DFT results

PBE gives a film, in (010) orientation, of scandium indium nitride (ScInN2) (with a thickness of about 9 Å) an electron affinity of 2.67 eV.
PBE predicts that the neutral point defect O_i in HfZrGe2O8 (I-4) (supercell of 24 atoms) has a largest shift of a host atom of 0.607 Å.
PBE gives the neutral point defect O_i in tetragonal ZrOS (P4/nmm) (24-atom supercell, elemental reference states) a formation energy of -0.06 eV.
r2SCAN predicts that potassium tin oxide (K2SnO3) (Pnma) has a mean electron effective mass of 0.44 electron masses.
HSE06@PBE predicts that indium gallium sulfide (InGaS2) (R3m) has a theoretical band gap of 1.63 eV.
EAM (force field) predicts that the (110) surface of TiW6 (C2/m) (4.3 Å film) has a surface energy of 2.68 J/m².
When Co2FeAl (Fm-3m) is measured, the saturation moment per atom is 1.3 μB (Heusler, polycrystal, 4.2 K, SQUID magnetometry). PBEsol predicts that Co2FeAl intermetallic (Fm-3m) has a net magnetic moment of 1.23 μB per atom.
PBEsol gives the (10-11) face of PtNi2 intermetallic (P-3m1) (thickness t = 10.7 Å) a surface energy of 2.37 J/m².